We ran DFT (PBEsol) on the band of the O-H stretch of hydrogen-bonded OH bonded to Si (mixed with the O-H stretch of hydrogen-bonded OH bonded to Ge; the lower in wavenumber of 2 such; one mode per cell) at the reacting site before the step Ge-O-H* + Hf(NMe2)4 → Ge-O-Hf(NMe2)3* + HNMe2 (earlier: GeCl4 binds at O-H and loses Cl as HCl, then H2O replaces the grafted group's Cl with OH, releasing HCl (three times)) on hydroxylated (101) face of α-cristobalite SiO2 with 4.9 OH nm⁻² present as single silanols (cell area 1.6 nm²) (remark: not checked against measurements) and found that its IR intensity per cell with the field normal to the surface is 150 km/mol.